HfTa4C5 in Immm, -1% uniaxial strain along [001]
functional: LAK
density of states within about 0.2 eV of the Fermi level: 0.241 states/eV per atom

Pt2CuAl in P4/mmm, -1.5% uniaxial strain along [110]
functional: TPSS
density of states within about 0.2 eV of the Fermi level: 0.192 states/eV per atom
mean Fermi velocity: 5.934 10⁵ m/s